Relaxed structures from a DFT study of SiH2Cl adsorbed on Si-terminated CoSi2(111) precovered with 9.0 Cl per nm²

They can include metastable forms and reference structures, such as a clean host or a free molecule. Learned potentials proposed many of the starting structures, and made any amorphous part.

A slab (Cl11Co36H2Si73), relaxed in rev-vdW-DF2 with the first 54 atoms held:
122
Lattice="11.3475 0 0 -5.6737 9.8272 0 0 0 27.5" pbc="T T F"
Si 0 2.184 6
Si 3.783 2.184 6
Si 7.565 2.184 6
Si -1.891 5.46 6
Si 1.891 5.46 6
Si 5.674 5.46 6
Si -3.782 8.735 6
Si 0 8.735 6
Si 3.783 8.735 6
Co 1.891 1.092 6.772
Co 5.674 1.092 6.772
Co 9.456 1.092 6.772
Co 0 4.368 6.772
Co 3.783 4.368 6.772
Co 7.565 4.368 6.772
Co -1.891 7.643 6.772
Co 1.891 7.643 6.772
Co 5.674 7.643 6.772
Si 0 0 7.544
Si 3.783 0 7.544
Si 7.565 0 7.544
Si -1.891 3.276 7.544
Si 1.891 3.276 7.544
Si 5.674 3.276 7.544
Si -3.783 6.552 7.544
Si 0 6.552 7.544
Si 3.783 6.552 7.544
Si 1.891 1.092 9.088
Si 5.674 1.092 9.088
Si 9.456 1.092 9.088
Si 0 4.368 9.088
Si 3.783 4.368 9.088
Si 7.565 4.368 9.088
Si -1.891 7.643 9.088
Si 1.891 7.643 9.088
Si 5.674 7.643 9.088
Co 0 0 9.861
Co 3.783 0 9.861
Co 7.565 0 9.861
Co -1.891 3.276 9.861
Co 1.891 3.276 9.861
Co 5.674 3.276 9.861
Co -3.783 6.552 9.861
Co 0 6.552 9.861
Co 3.783 6.552 9.861
Si 0 2.184 10.633
Si 3.783 2.184 10.633
Si 7.565 2.184 10.633
Si -1.891 5.46 10.633
Si 1.891 5.46 10.633
Si 5.674 5.46 10.633
Si -3.782 8.735 10.633
Si 0 8.735 10.633
Si 3.783 8.735 10.633
Si 0.007 0.008 12.184
Si 1.876 3.263 12.165
Si 5.689 3.266 12.166
Si 9.447 3.273 12.182
Si -0.013 6.539 12.17
Si -3.78 6.572 12.17
Si 3.786 6.572 12.166
Si -1.873 9.813 12.17
Si 1.898 9.818 12.184
Co 3.787 2.162 12.943
Co 1.88 5.462 12.946
Co 5.69 5.473 12.944
Co -0.02 2.183 12.983
Co 7.574 2.165 12.984
Co -1.917 5.46 12.956
Co 0.015 8.707 12.957
Co -3.765 8.758 12.959
Co 3.795 8.753 12.982
Si 3.786 4.364 13.552
Si 1.881 1.122 13.721
Si 5.668 1.078 13.7
Si 7.54 4.346 13.717
Si -0.009 4.378 13.694
Si -1.892 7.645 13.73
Si 1.922 7.636 13.721
Si 5.685 7.647 13.697
Si 9.454 1.092 13.789
Si 3.787 2.179 15.231
Si -1.977 5.444 15.205
Si 1.87 5.456 15.235
Si 5.657 5.48 15.23
Si 0.052 8.691 15.209
Si -3.782 8.818 15.21
Si 7.504 2.147 15.271
Si -0.022 2.246 15.272
Si 3.828 8.727 15.271
Co 3.77 4.367 15.773
Co 5.637 1.023 16.012
Co -0.062 4.432 16.005
Co 5.732 7.668 16.009
Co 1.84 1.195 16.07
Co 7.483 4.292 16.063
Co -1.902 7.649 16.116
Co 1.989 7.637 16.072
Co 9.44 1.096 16.237
Si 3.75 0.007 16.521
Si 7.558 6.543 16.518
Si 0.001 6.572 16.522
Si -0.006 0.067 16.607
Si 9.387 3.267 16.576
Si 1.928 9.795 16.615
Si 5.521 3.244 16.71
Si 1.916 3.42 16.708
Si 3.87 6.45 16.703
Cl 6.257 0.367 18.232
Cl 2.79 0.796 18.237
Cl -0.979 4.22 18.236
Cl 7.362 5.314 18.231
Cl 1.166 7.018 18.233
Cl 6.009 8.562 18.249
Cl -1.898 7.652 18.408
Si 9.454 1.227 18.601
Cl 5.26 3.169 18.791
Cl 1.97 3.683 18.79
Cl 4.089 6.211 18.766
H -0.532 1.553 19.124
H 8.489 2.254 19.103
Cl 3.26 9.396 19.794

A slab (Cl11Co36H2Si73), relaxed in rev-vdW-DF2 with the first 54 atoms held:
122
Lattice="11.3475 0 0 -5.6737 9.8272 0 0 0 27.5" pbc="T T F"
Si 0 2.184 6
Si 3.783 2.184 6
Si 7.565 2.184 6
Si -1.891 5.46 6
Si 1.891 5.46 6
Si 5.674 5.46 6
Si -3.782 8.735 6
Si 0 8.735 6
Si 3.783 8.735 6
Co 1.891 1.092 6.772
Co 5.674 1.092 6.772
Co 9.456 1.092 6.772
Co 0 4.368 6.772
Co 3.783 4.368 6.772
Co 7.565 4.368 6.772
Co -1.891 7.643 6.772
Co 1.891 7.643 6.772
Co 5.674 7.643 6.772
Si 0 0 7.544
Si 3.783 0 7.544
Si 7.565 0 7.544
Si -1.891 3.276 7.544
Si 1.891 3.276 7.544
Si 5.674 3.276 7.544
Si -3.783 6.552 7.544
Si 0 6.552 7.544
Si 3.783 6.552 7.544
Si 1.891 1.092 9.088
Si 5.674 1.092 9.088
Si 9.456 1.092 9.088
Si 0 4.368 9.088
Si 3.783 4.368 9.088
Si 7.565 4.368 9.088
Si -1.891 7.643 9.088
Si 1.891 7.643 9.088
Si 5.674 7.643 9.088
Co 0 0 9.861
Co 3.783 0 9.861
Co 7.565 0 9.861
Co -1.891 3.276 9.861
Co 1.891 3.276 9.861
Co 5.674 3.276 9.861
Co -3.783 6.552 9.861
Co 0 6.552 9.861
Co 3.783 6.552 9.861
Si 0 2.184 10.633
Si 3.783 2.184 10.633
Si 7.565 2.184 10.633
Si -1.891 5.46 10.633
Si 1.891 5.46 10.633
Si 5.674 5.46 10.633
Si -3.782 8.735 10.633
Si 0 8.735 10.633
Si 3.783 8.735 10.633
Si 3.808 0.007 12.171
Si 1.915 3.281 12.159
Si 5.688 3.264 12.195
Si 9.435 3.267 12.163
Si 3.797 6.53 12.174
Si 7.566 6.529 12.163
Si 0.021 6.572 12.172
Si 1.906 9.822 12.19
Si 5.639 9.79 12.154
Co -0.023 2.16 12.917
Co -1.895 5.468 12.935
Co -3.788 8.705 12.897
Co 3.796 2.193 13.045
Co 7.58 2.164 13.006
Co 1.91 5.451 12.995
Co 5.697 5.456 12.974
Co 3.766 8.697 12.963
Co 0.015 8.76 12.988
Si 1.858 1.061 13.496
Si -0.011 4.354 13.543
Si 9.481 1.062 13.74
Si 7.587 4.351 13.73
Si -1.889 7.651 13.67
Si 5.682 7.658 13.73
Si 5.705 1.1 13.805
Si 3.806 4.405 13.754
Si 1.877 7.635 13.758
Si 0.01 2.191 15.235
Si -1.861 5.504 15.215
Si 5.743 5.51 15.238
Si 3.759 8.698 15.224
Si -3.78 8.872 15.152
Si 7.684 2.157 15.313
Si 3.949 2.352 15.316
Si 1.968 5.476 15.303
Si -0.012 8.759 15.283
Co 2.039 1.269 15.704
Co 0.036 4.394 15.761
Co -1.932 7.713 15.96
Co 9.588 0.996 16.08
Co 7.654 4.331 16.073
Co 3.893 4.51 16.117
Co 1.824 7.647 16.103
Co 5.743 7.821 16.095
Co 5.739 1.127 16.26
Si 3.758 0.138 16.523
Si -3.76 6.601 16.455
Si 1.895 9.813 16.632
Si -1.725 3.268 16.706
Si 5.799 3.281 16.681
Si 1.887 3.352 16.669
Si -0.109 6.479 16.691
Si 3.836 6.643 16.723
Si 0.335 0.227 16.768
Cl 7.727 5.417 18.218
Cl -2.294 8.638 18.175
Cl 8.875 0.313 18.266
Cl 4.705 4.127 18.315
Cl 2.358 7.012 18.292
Cl 5.306 7.372 18.299
Si 5.598 0.985 18.62
Cl 1.735 3.493 18.743
Cl 0.628 0.455 18.828
Cl -1.506 3.205 18.771
Cl -0.447 6.245 18.752
H 4.229 1.307 19.119
H 0.305 9.451 19.108
Cl 6.77 2.233 19.851

A slab (Cl11Co36H2Si73), relaxed in rev-vdW-DF2 with the first 54 atoms held:
122
Lattice="11.3475 0 0 -5.6737 9.8272 0 0 0 27.5" pbc="T T F"
Si 0 2.184 6
Si 3.783 2.184 6
Si 7.565 2.184 6
Si -1.891 5.46 6
Si 1.891 5.46 6
Si 5.674 5.46 6
Si -3.782 8.735 6
Si 0 8.735 6
Si 3.783 8.735 6
Co 1.891 1.092 6.772
Co 5.674 1.092 6.772
Co 9.456 1.092 6.772
Co 0 4.368 6.772
Co 3.783 4.368 6.772
Co 7.565 4.368 6.772
Co -1.891 7.643 6.772
Co 1.891 7.643 6.772
Co 5.674 7.643 6.772
Si 0 0 7.544
Si 3.783 0 7.544
Si 7.565 0 7.544
Si -1.891 3.276 7.544
Si 1.891 3.276 7.544
Si 5.674 3.276 7.544
Si -3.783 6.552 7.544
Si 0 6.552 7.544
Si 3.783 6.552 7.544
Si 1.891 1.092 9.088
Si 5.674 1.092 9.088
Si 9.456 1.092 9.088
Si 0 4.368 9.088
Si 3.783 4.368 9.088
Si 7.565 4.368 9.088
Si -1.891 7.643 9.088
Si 1.891 7.643 9.088
Si 5.674 7.643 9.088
Co 0 0 9.861
Co 3.783 0 9.861
Co 7.565 0 9.861
Co -1.891 3.276 9.861
Co 1.891 3.276 9.861
Co 5.674 3.276 9.861
Co -3.783 6.552 9.861
Co 0 6.552 9.861
Co 3.783 6.552 9.861
Si 0 2.184 10.633
Si 3.783 2.184 10.633
Si 7.565 2.184 10.633
Si -1.891 5.46 10.633
Si 1.891 5.46 10.633
Si 5.674 5.46 10.633
Si -3.782 8.735 10.633
Si 0 8.735 10.633
Si 3.783 8.735 10.633
Si 11.342 0 12.159
Si 1.89 3.296 12.174
Si 5.69 3.259 12.165
Si 9.462 3.255 12.173
Si -3.735 6.519 12.156
Si 0.005 6.549 12.19
Si 3.775 6.555 12.171
Si -1.855 9.825 12.165
Si 1.89 9.816 12.194
Co 3.803 2.197 12.937
Co 5.697 5.435 12.899
Co -3.741 8.714 12.919
Co -0.001 2.171 12.986
Co 7.557 2.184 12.972
Co -1.858 5.422 12.959
Co 1.894 5.483 12.987
Co -0.005 8.716 13.011
Co 3.781 8.739 13.036
Si 1.915 1.079 13.55
Si 5.717 7.619 13.507
Si 5.66 1.079 13.725
Si 9.444 1.126 13.741
Si 3.794 4.376 13.673
Si 7.567 4.388 13.73
Si -1.908 7.612 13.746
Si 0.028 4.354 13.751
Si 1.868 7.649 13.801
Si 3.752 2.228 15.215
Si 7.496 2.241 15.232
Si -1.857 5.418 15.219
Si 5.667 5.597 15.159
Si -3.796 8.729 15.238
Si -0.061 2.191 15.296
Si 1.905 5.485 15.283
Si -0.13 8.703 15.318
Si 3.621 8.889 15.306
Co 5.523 7.811 15.72
Co 1.865 1.102 15.77
Co 3.819 4.439 15.963
Co 5.585 1.062 16.061
Co 9.349 1.227 16.096
Co 0.072 4.366 16.097
Co 7.504 4.552 16.096
Co -2.034 7.532 16.088
Co 1.822 7.67 16.26
Si 5.652 3.333 16.453
Si 7.442 0.013 16.637
Si -0.002 6.527 16.643
Si 3.797 6.69 16.556
Si -0.003 0.069 16.664
Si 1.996 3.199 16.681
Si 9.398 3.358 16.71
Si -2.05 9.805 16.715
Si 7.218 6.778 16.788
Cl 5.511 2.152 18.214
Cl 4.176 5.362 18.195
Cl 8.502 0.855 18.31
Cl -0.479 3.707 18.271
Cl 7.93 4.103 18.297
Cl -1.323 6.867 18.259
Si 1.882 7.743 18.631
Cl 0.158 0.217 18.737
Cl 2.339 2.901 18.722
Cl 6.934 7.008 18.849
Cl -2.188 9.734 18.8
H 3.25 8.057 19.137
H 0.92 8.752 19.174
Cl 1.394 6.057 19.795

A slab (Cl10Co36Si72), relaxed in rev-vdW-DF2 with the first 54 atoms held:
118
Lattice="11.3475 0 0 -5.6737 9.8272 0 0 0 27.5" pbc="T T F"
Si 0 2.184 6
Si 3.783 2.184 6
Si 7.565 2.184 6
Si -1.891 5.46 6
Si 1.891 5.46 6
Si 5.674 5.46 6
Si -3.782 8.735 6
Si 0 8.735 6
Si 3.783 8.735 6
Co 1.891 1.092 6.772
Co 5.674 1.092 6.772
Co 9.456 1.092 6.772
Co 0 4.368 6.772
Co 3.783 4.368 6.772
Co 7.565 4.368 6.772
Co -1.891 7.643 6.772
Co 1.891 7.643 6.772
Co 5.674 7.643 6.772
Si 0 0 7.544
Si 3.783 0 7.544
Si 7.565 0 7.544
Si -1.891 3.276 7.544
Si 1.891 3.276 7.544
Si 5.674 3.276 7.544
Si -3.783 6.552 7.544
Si 0 6.552 7.544
Si 3.783 6.552 7.544
Si 1.891 1.092 9.088
Si 5.674 1.092 9.088
Si 9.456 1.092 9.088
Si 0 4.368 9.088
Si 3.783 4.368 9.088
Si 7.565 4.368 9.088
Si -1.891 7.643 9.088
Si 1.891 7.643 9.088
Si 5.674 7.643 9.088
Co 0 0 9.861
Co 3.783 0 9.861
Co 7.565 0 9.861
Co -1.891 3.276 9.861
Co 1.891 3.276 9.861
Co 5.674 3.276 9.861
Co -3.783 6.552 9.861
Co 0 6.552 9.861
Co 3.783 6.552 9.861
Si 0 2.184 10.633
Si 3.783 2.184 10.633
Si 7.565 2.184 10.633
Si -1.891 5.46 10.633
Si 1.891 5.46 10.633
Si 5.674 5.46 10.633
Si -3.782 8.735 10.633
Si 0 8.735 10.633
Si 3.783 8.735 10.633
Si 1.914 3.278 12.161
Si 5.699 3.279 12.172
Si 9.467 3.253 12.159
Si 0.026 6.545 12.164
Si 7.566 6.532 12.164
Si 3.811 6.556 12.179
Si -1.871 9.812 12.163
Si 1.907 9.799 12.182
Si 5.672 9.799 12.171
Co 0.019 2.177 12.947
Co -1.891 5.424 12.923
Co 3.798 2.172 12.961
Co 7.577 2.181 12.979
Co 1.909 5.473 12.961
Co 5.703 5.463 12.981
Co -3.791 8.719 12.964
Co 0.02 8.714 13.029
Co 3.784 8.71 13.03
Si -1.898 7.609 13.544
Si 1.9 1.089 13.607
Si 5.684 1.091 13.623
Si 9.471 1.093 13.605
Si 0.011 4.364 13.613
Si 3.795 4.367 13.618
Si 7.58 4.346 13.743
Si 1.901 7.631 13.802
Si 5.679 7.642 13.775
Si -1.867 5.449 15.207
Si 0.019 2.199 15.276
Si 3.836 2.213 15.302
Si 7.611 2.211 15.322
Si 1.921 5.445 15.263
Si 5.752 5.46 15.27
Si -3.817 8.799 15.273
Si 3.786 8.64 15.361
Si 0.092 8.698 15.377
Co 9.487 1.029 15.835
Co 1.928 1.144 15.847
Co -1.893 7.691 15.761
Co 5.718 1.083 15.857
Co 0.014 4.395 15.867
Co 3.851 4.4 15.874
Co 7.63 4.351 16.088
Co 5.729 7.641 16.129
Co 1.899 7.564 16.168
Si -3.665 6.614 16.508
Si 3.802 0.015 16.604
Si 1.931 3.326 16.645
Si 7.593 0.026 16.699
Si 0.045 0.072 16.677
Si -1.805 3.19 16.684
Si 5.674 3.248 16.696
Si -0.149 6.536 16.701
Si 3.832 6.407 16.811
Cl 7.794 5.388 18.238
Cl 2.328 6.84 18.337
Cl 5.283 7.089 18.344
Cl 0.264 0.318 18.729
Cl -1.618 3.008 18.746
Cl 1.927 3.366 18.723
Cl -0.622 6.554 18.743
Cl -1.919 9.826 18.679
Cl 7.545 0.258 18.763
Cl 5.493 3.11 18.766
